crystal	symmetry	case	theory	remark	defect formation enthalpy ΔHf [eV]
Pt5RuTi2	Pbam, #55	neutral Pt antisite on the Ru site, 32-atom cell, from the pure elements	DFT (r2SCAN)	-	-0.54
PdTiMg	P4/nmm, #129	neutral Mg vacancy, 54-atom cell, from the pure elements	hybrid DFT (HSE06)	doubtful: it includes the strain energy of another functional's geometry	1.51
SnGeS2Se2	P3m1, #156	neutral Ge self-interstitial, 24-atom cell, from the pure elements	HSE06+D3(BJ)	doubtful: it includes the strain energy of another functional's geometry	-0.24
Pd8Rh	I4/mmm, #139	neutral Rh antisite on the Pd site (next to 10 Pd and 2 Rh), 27-atom cell, Rh-rich	PET-MAD-S 1.6 (machine-learned potential)	-	0.11
EuBrI	Pnma	neutral I vacancy, 24-atom cell, from the pure elements	hybrid DFT (HSE06)	doubtful: it includes the strain energy of another functional's geometry	3.39
Mo8VTaSi6	C2, #5	neutral Si vacancy (next to 8 Mo, 1 Ta and 1 V), 32-atom cell, from the pure elements	PET-OMat-S (machine-learned potential)	-	3.34
Sn2La4O	P21/m, #11	neutral La vacancy (14-fold site), 28-atom cell, from the pure elements	SevenNet-0 (machine-learned potential)	-	2.07
Ga2InP2Sb	Cm, #8	neutral P vacancy (next to 3 Ga and 1 In), 36-atom cell, from the pure elements	DFT (PBEsol)	doubtful	2.50
Mn6BGe2	P-62m, #189	neutral Mn vacancy (13-fold site), 27-atom cell, from the pure elements	hybrid DFT (HSE06)	doubtful: it includes the strain energy of another functional's geometry	0.94
D019 titanium trialuminide	-	neutral Al antisite on the Ti site, 48-atom cell, Ti-rich	DFT (PBEsol)	-	1.84
Hf5SSe9	P3m1, #156	neutral Se vacancy (site 5 of 9), 45-atom cell, from the pure elements	MACE-MPA-0+D3(BJ) (machine-learned potential)	-	3.11
KGeH3 (potassium germyl)	Pmn21, #31	neutral H vacancy (site 2 of 2), 40-atom cell, from the pure elements	PET-OMat-S (machine-learned potential)	-	0.91
ZrS2 (zirconium disulfide)	C2/m, #12	neutral S antisite on the Zr site (site 2 of 2), 36-atom cell, S-rich	r2SCAN+D3(BJ)	-	1.64
AlGaIn4N6	P3, #143	neutral O interstitial, 36-atom cell, from the pure elements	MACE-MPA-0 (machine-learned potential)	-	0.10
Al2GaN2P	P3m1, #156	neutral N vacancy (next to 1 Al and 3 Ga), 24-atom cell, from the pure elements	DFT (PBEsol)	-	2.63
Al3Ta4	P6/mmm, #191	neutral N interstitial, 28-atom cell, Al-rich	DFT (PBEsol)	-	-0.99
Rh5IrMo2	Amm2, #38	neutral Mo antisite on the Rh site (site 2 of 3), 32-atom cell, from the pure elements	DFT (PBEsol)	-	0.16
NbTa4VC6	P-3m1, #164	neutral vanadium vacancy, 48-atom cell, from the pure elements	rev-vdW-DF2	doubtful: it includes the strain energy of another functional's geometry	4.56
LiScNiSi	F-43m	neutral Li-on-Si antisite, 32-atom cell, from the pure elements	DFT-LDA	doubtful: it includes the strain energy of another functional's geometry	3.26
Bi2TiZr6	P31m, #157	neutral Zr antisite on the Bi site, 27-atom cell, from the pure elements	hybrid DFT (HSE06)	doubtful: it includes the strain energy of another functional's geometry	2.94
Ca2Pt4Zn3Ga	P-4m2	neutral Ca vacancy, 30-atom cell, from the pure elements	r2SCAN+SOC	doubtful: it includes the strain energy of another functional's geometry	3.75
TaNb2Co9	P4/mmm	neutral Co-on-Ta antisite, 48-atom cell, from the pure elements	PET-OMat-S (machine-learned potential)	-	1.96
AgBa6N	R-3, #148	neutral H interstitial, 32-atom cell, from the pure elements	PET-MAD-S 1.6 (machine-learned potential)	-	-0.87
Ga8P3As5	R3m	neutral As vacancy (site 1 of 5), 48-atom cell, from the pure elements	DFT-LDA	doubtful: it includes the strain energy of another functional's geometry	3.34